DFT results

Task: estimate the r²SCAN result for Tb6InSi2 in Immm.
Answer: lowest antisite pair formation energy 0.97 eV

Task: estimate the r2SCAN+U result for inverse spinel nickel gallium oxide in P4_122, no. 91 (elements: metals).
Answer: lowest antisite pair formation energy 0.28 eV

Q: What does r2SCAN+rVV10 give for tetragonal In3KAs2Se2 in I-4m2, no. 119 (elements: metals)?
A: The lowest antisite pair formation energy is 2.93 eV.

Task: estimate the r²SCAN result for orthorhombic intermetallic Sr3Pt2Cu in Pnma, no. 62.
Answer: lowest antisite pair formation energy 0.49 eV

Q: What does r²SCAN give for ScCoGe in Pnma (elements: metals)?
A: The lowest antisite pair formation energy is 2.54 eV.

Q: What does r²SCAN give for tetragonal RuMn4SiB2 in I4/mcm, no. 140 (elements: metals)?
A: The lowest antisite pair formation energy is -0.01 eV.

Q: What does r²SCAN give for rhombohedral ZrRbAsSe in R3m, no. 160 (elements: metals)?
A: The lowest antisite pair formation energy is 4.34 eV.

Q: What does r²SCAN give for marcasite-type ruthenium diantimonide (elements: metals)?
A: The lowest antisite pair formation energy is 5.20 eV.

Q: What does r²SCAN give for orthorhombic Ti5Ge4 (titanium germanide) in Pnma, no. 62 (elements: metals)?
A: The lowest antisite pair formation energy is 4.24 eV.

Q: What does r²SCAN give for monoclinic HgAg2SiSe2S2 in C2, no. 5?
A: The lowest antisite pair formation energy is 0.15 eV.

Q: What does r²SCAN give for cubic dimanganese arsenide in F-43m, no. 216 (elements: metals)?
A: The lowest antisite pair formation energy is 2.11 eV.

Q: What does r2SCAN+U give for triclinic ScMn2SbO6 in P1, no. 1 (elements: metals)?
A: The lowest antisite pair formation energy is 0.01 eV.

Task: estimate the r2SCAN+rVV10 result for trigonal Ag2RaGeS4 in P3_121, no. 152 (remark: another defect is cheaper).
Answer: lowest antisite pair formation energy 2.62 eV

Q: What does r²SCAN give for MgWN2 in P-6m2 (elements: metals)?
A: The lowest antisite pair formation energy is 5.67 eV.

Q: What does r²SCAN give for tetragonal AlCo4LaO3N in P4mm, no. 99 (elements: metals) (remark: another defect is cheaper)?
A: The lowest antisite pair formation energy is 3.04 eV.

Q: What does r²SCAN give for cubic Mg4Rh7Ge6 (magnesium rhodium germanide) in Im-3m, no. 229?
A: The lowest antisite pair formation energy is 1.17 eV.

Q: What does r²SCAN give for orthorhombic NbOsSi2 (niobium osmium silicide) in Pbam, no. 55 (elements: metals)?
A: The lowest antisite pair formation energy is 2.18 eV.

Q: What does r²SCAN give for orthorhombic intermetallic MnFe5Al4 in Pmmm, no. 47?
A: The lowest antisite pair formation energy is -0.38 eV.

Q: What does r²SCAN give for tetragonal GaKPo2 in I4/mcm, no. 140 (elements: metals)?
A: The lowest antisite pair formation energy is 2.70 eV.

Task: estimate the r²SCAN result for tetragonal AgThSbO in P4/nmm, no. 129 (elements: metals) (remark: another defect is cheaper).
Answer: lowest antisite pair formation energy 4.22 eV

Q: What does r²SCAN give for rhombohedral La3SbSe3 in R3c, no. 161 (elements: metals)?
A: The lowest antisite pair formation energy is 6.60 eV.

Task: estimate the r²SCAN result for SrRhAl2 in Cmcm (elements: metals).
Answer: lowest antisite pair formation energy 1.90 eV

Q: What does r²SCAN give for NiAs-type SnIr (elements: metals)?
A: The lowest antisite pair formation energy is 3.07 eV.

Task: estimate the r²SCAN result for half-Heusler hafnium nickel stannide (elements: metals) (remark: another defect is cheaper).
Answer: lowest antisite pair formation energy 4.81 eV

Task: estimate the r²SCAN result for orthorhombic intermetallic Y2Ir3Al9 in Cmcm, no. 63 (elements: metals).
Answer: lowest antisite pair formation energy 2.12 eV

Q: What does r²SCAN give for cubic intermetallic PaMn2 in Fd-3m, no. 227 (elements: metals)?
A: The lowest antisite pair formation energy is 1.85 eV.

Q: What does HSE06 give for tetragonal bismuth oxytelluride in I4/mmm, no. 139?
A: The lowest antisite pair formation energy is 2.85 eV.

Task: estimate the r²SCAN result for hexagonal intermetallic BaIr2Al9 in P6/mmm, no. 191.
Answer: lowest antisite pair formation energy 3.27 eV

Task: estimate the r²SCAN result for monoclinic FeSiP6 in C2/m, no. 12.
Answer: lowest antisite pair formation energy 0.30 eV

Q: What does HSE06 give for Mg38GeO40 in P2/m (elements: metals)?
A: The lowest antisite pair formation energy is 0.31 eV.

Task: estimate the r²SCAN result for tetragonal intermetallic SrMg2Rh2 in I4/mmm, no. 139 (elements: metals).
Answer: lowest antisite pair formation energy 0.75 eV

Q: What does r2SCAN+U give for monoclinic nickel(II) pyrovanadate in P2_1/c, no. 14?
A: The lowest antisite pair formation energy is 2.78 eV.